Calculated properties

| Formula | Space group | Case | Functional | Result | expt. |
|---|---|---|---|---|---|
| S$_2$Se$_2$SnW | P-3m1 | - | PBEsol | density of states within about 0.2 eV of the Fermi level 0.257 states/eV per atom | - |
| inverse Heusler CoMn$_2$Si | - | - | PBEsol+DMFT | largest lasting moment of a d shell in the paramagnet 2.655 μB; largest instantaneous moment of a d shell 3.012 μB | - |
| lutetium sulfide (Lu$_2$S$_3$) | Pnma | lattice parameters set to Sb$_2$S$_3$ values | HSE06+D3(BJ) | calculated smallest direct gap 2.578 eV; median energy of the optical transitions 6.035 eV | - |
| Fe$_6$MnPt | P-6m2 | - | HSEsol | density of states within about 0.2 eV of the Fermi level 0.370 states/eV per atom; spin polarisation near the Fermi level -46.56 %; largest spin moment on one atom 3.892 μB | - |
| Ta3Co3Al2 | R32 | - | r2SCAN | energy of formation -0.1 eV/atom | - |
| BiPu$_4$Sb$_3$ | Pm-3m | - | PET-OMat-S (machine-learned potential) | energy of formation -0.6 eV/atom | - |
| AgC$_2$Na | P4$_2$/mmc | - | LDA | volume 20 Å³/atom | - |
| Ag$_2$HfRb$_2$S$_4$ | C222 | - | MACE-MPA-0 (machine-learned potential) | volume 29 Å³/atom | - |
| Br$_2$LiO$_4$Sb$_3$ | Amm2 | biaxially strained by -1% in the (100) plane | HSE06 | calculated band gap 2.5 eV | - |
| bcc tin | - | at 3 GPa | HSE03 | calculated band gap 0.0 eV | Sn (α) at ambient pressure: band gap 0.0 eV (300 K, direct) |
| GeMo$_3$Nb$_3$Si | R3 | - | PBEsol | energy of formation -0.4 eV/atom | - |
| Ca2TeSeS2 | Pmm2 | - | rev-vdW-DF2 | energy of formation -1.4 eV/atom | - |